DFT results

According to DFT (PBEsol), Au4Mg3 (Immm) (on the lattice of Au4Ag3) has a computed E_g of 0.00 eV. At the MGGAC level, C10H6Cl2N2S2 (P-1, triclinic) (under 3 GPa pressure) shows a computed E_g of 2.74 eV.